Simulation summary

crystal & method & D$_{calc}$ [g/cc] & energy above the lowest-energy combination of other phases [meV per atom] & cohesive energy per atom [eV per atom] & observed \\
\hline
stannite-type Cu$_{2}$CdSiTe$_{4}$ & r²SCAN+rVV10 & 5.86 & 8 & 3.26 & density = 5.86 g/cm³ (stannite, 300 K, X-ray) \\